CaY2S4 (Pnma, no. 62), Zr-for-Y substitution (ZrY), Wyckoff position 4c at (0.35, 0.25, 0.3), growth conditions giving the defect its lowest formation energy | r2SCAN with HSE06 band edges (remark: further charges may be stable) | E_form at the VBM (q = +1): -1.69 eV | E_form at the VBM (q = 0): 0.41 eV
CaGa2Se4 (Fddd), Ho on Ca's site, site 8a at 0.12 0.12 0.12, in the growth that favours it most | r2SCAN with HSE06 band edges | E_form at the VBM (q = +1): -0.96 eV